A Br atom (bonded to 3 Cu of the surface; one of 2 alike) of reacted GeBr4 (split into Br2Ge (on Cu) and 2 × Br (on Cu)) on adsorbate-free Cu(111) (coverage 1.14 per nm²) was studied in r²SCAN+rVV10 (remark: other products may be lower), where its d$_{min}$(Br_ads–Cu_surf) equals 2.49 Å, its longest Br–Cu bond length to the surface equals 2.52 Å and its height h above the top non-H atom of the adsorbate-free slab equals 2.0 Å.